| formula | symmetry | system | theory | mean outward relaxation of the nearest neighbours around the defect [angstrom] | largest displacement of a host atom [angstrom] |
|---|---|---|---|---|---|
| BiSbTe2 | No. 156 | neutral vacancy on the bismuth sublattice (site 1 of 3), 36 atoms per supercell | PBE+D3(BJ) | -0.036 | 0.240 |